trigonal TlSbO₃ (#163); r2SCAN+rVV10; E_form -1.43 eV per atom